## SiO2 (amorphous, surface OH: 4.1 nm⁻²), band of the Si-O stretch of O bonded to Mo and Si (the lower in wavenumber of 2 such; one mode per cell) at the reacting site before the step O-H* + (O)2MoCl3* → (O)3MoCl2* + HCl (earlier: MoCl5 binds at O-H and loses Cl as HCl, then the grafted group loses Cl as HCl to another O-H), supercell cross-section 1.5 nm²
r²SCAN+rVV10 results
remark: one small patch, and a learned potential made the glass; noisy force constants
bond-projected interatomic force constant in Cartesian coordinates: 18.6 eV/Å²

## adsorbate-free InAs(110), band of the antisymmetric Hf-Cl stretch of Cl bonded to Hf (one mode per cell) at the reacting site after the step HfCl4 → HfCl3* + Cl*, supercell cross-section 1.6 nm²
r²SCAN+rVV10 results
remark: noisy force constants; the product may have lower forms
bond-projected interatomic force constant in Cartesian coordinates: 13.5 eV/Å²